[rev-vdW-DF2] HgTl2PbBr4 [C2/m], (100) in-plane biaxial strain of -1.5%: theoretical energy band gap = 1.79 eV
[r²SCAN+rVV10] Ag4IrNiAl6 [P4mm]: DOS within ~0.4 eV of E_F = 0.296 states/eV per atom
[rMS-RPBEl] EuCu2Al3 [P6/mmm]: net magnetization = 1.13 μ_B/atom
[HSE06+D3(BJ)] Po3P2 [R-3m] (remark: doubtful: it includes the strain energy of another functional's geometry): ΔE_f = 0.28 eV per atom
[HSEsol] HfCd [P4/nmm], constrained to the HfAg lattice: theoretical energy band gap = 0.00 eV
[DFT (PBEsol)] Y4Sb3Bi [Cmmm]: DOS within ~0.4 eV of E_F = 0.155 states/eV per atom, energy per atom referenced to the I4/mmm atomic arrangement = -0.921 meV/atom
[r2SCAN meta-GGA] InAl2B2BiSb4 [Imm2]: V/N = 25.8 Å³/atom
[PET-OMAD-S (machine-learned potential)] SrPt2AlGe [P4/nmm]: min. optical phonon freq. at Γ (imag. as negative) = 54.09 cm⁻¹
[PET-OMat-S (machine-learned potential)] Pb4Hg2S5Se [P3m1]: V/N = 33.5 Å³/atom
[HSE03] Co2Ag2Sn3 [Amm2]: DOS within ~0.2 eV of E_F = 0.312 states/eV per atom, spin polarization near the Fermi level = 6.57 %, largest local magnetic moment (spin contribution) = 1.898 Bohr magnetons
[mBEEF] Zr3MoSe2Te6 [P2/m]: theoretical energy band gap = 0.00 eV
[r2SCAN meta-GGA] calcium metagermanate wollastonite [P-1], (001) in-plane biaxial strain of +1.6%: CBM effective mass = 0.45 m0
[PET-OMAD-S (machine-learned potential)] Ag2Sn [Cmcm], on the lattice of Ag2Al: VRH shear modulus G = 41.30 GPa, E_Hill = 116.2 GPa, ν_VRH = 0.406, isotropic aggregate V_P = 4.759 km/s, isotropic aggregate V_S = 1.891 km/s, Debye temperature from elastic constants = 253.0 K
[SevenNet-0 (machine-learned potential)] Ti7Mo [P4/mmm] (remark: doubtful: it relaxed to a cell whose proportions differ from the given one's by over 8%; without LO-TO splitting): highest-frequency Γ mode without LO–TO splitting = 188 cm⁻¹
[mBEEF] ScTa2Ga4 [I4/mmm]: DOS within ~0.2 eV of E_F = 0.369 states/eV per atom
[MS-B86bl] RbKZnTe [F-43m]: ΔE_f = -0.50 eV per atom